Rb₃MnO₄ in I4̄2m, no. 121 was studied in SevenNet-0+D3(BJ) (machine-learned potential) (remark: without LO-TO splitting), where its top optical phonon equals 735 cm-1.

Au4Cu3Li in I4/mmm was studied in HSE06 hybrid DFT (remark: without LO-TO splitting), where its top optical phonon equals 375 cm-1.

Within DFT (PBEsol), KPN₅O₂ in P2₁/c, no. 14 (remark: without LO-TO splitting) is found to have a top optical phonon of 1541 cm-1.

Within r2SCAN meta-GGA, Pt₇Pd₂ in P6̄2m, no. 189 (remark: without LO-TO splitting) is found to have a top optical phonon of 193 cm-1.

Within r2SCAN+D3(BJ), C₃₀H₃₂N₂O₂ in P1̄, no. 2 (external pressure of 1 GPa) (remark: without LO-TO splitting) is found to have a top optical phonon of 3211 cm-1.

TiMnIrGe in F4̄3m, no. 216 was studied in DFT-LDA (remark: without LO-TO splitting), where its top optical phonon equals 252 cm-1.

Within PET-OMat-S (machine-learned potential), Co₂TaAl in P4/mmm, no. 123 (remark: without LO-TO splitting) is found to have a top optical phonon of 336 cm-1.

Within SevenNet-l3i5 (machine-learned potential), V4Pd in Fmmm (remark: without LO-TO splitting) is found to have a top optical phonon of 293 cm-1.

Within r2SCAN+D3(BJ), beta-KrF₂ in P4₂/mnm, no. 136 (remark: without LO-TO splitting) is found to have a top optical phonon of 524 cm-1.

Cu2CdSiSe3Te in Cm was studied in MACE-MPA-0 (machine-learned potential) (remark: without LO-TO splitting), where its top optical phonon equals 355 cm-1.

Within PET-MAD-S 1.6 (machine-learned potential), SbB4P5 in R3m (remark: without LO-TO splitting) is found to have a top optical phonon of 813 cm-1.

Within MACE-MPA-0+D3(BJ) (machine-learned potential), ordered Hg₀.₆Zn₀.₄S in R3m, no. 160 (remark: without LO-TO splitting) is found to have a top optical phonon of 320 cm-1.